DFT results

crystal; symmetry; system; theory; remark; result
MoMnNi14; P4/mmm; neutral Mn-on-Ni antisite (site 2 of 5), 32-atom cell; r²SCAN; -; "mean outward relaxation of the nearest neighbours around the defect 0.026 Å; largest atomic shift in the host crystal 0.039 Å"
Ca2Mn2O2SSe; P1; -; GGA-PBEsol; doubtful: it relaxed to a cell whose proportions differ from the given one's by over 8%; highest spin moment of any atom 3.495 μ_B
Pb6Se5Te; Pmmm; neutral Pb vacancy (site 4 of 4), 24-atom cell, from the pure elements; MACE-MPA-0 (machine-learned potential); -; ΔE_f 1.85 eV
Cu3Au-type Pt3Sn; -; Ru_Sn, 1 of 8 replaced; HISS; doubtful; total magnetic moment per cell 6.654 μ_B
MnGa4Al intermetallic; I4/mcm; O_i^×, 24-atom cell, chemical potentials of the pure elements; GGA-PBEsol; -; ΔE_f -1.96 eV
V2CAs2; R-3m; nanosheet, thickness 1 layer; r2SCAN+D3(BJ); -; electron work function 5.18 eV
TiTaNbRu3; P4mm; (110) surface, 6.5 Å film; HSE; doubtful; density of electronic states g(E) within roughly 0.2 eV on either side of the Fermi level 0.534 states/eV per atom
MgBeZnTe3; P3m1; (11-20) surface, 8.5 Å film; GGA-PBEsol; -; ionization potential (IP) 5.47 eV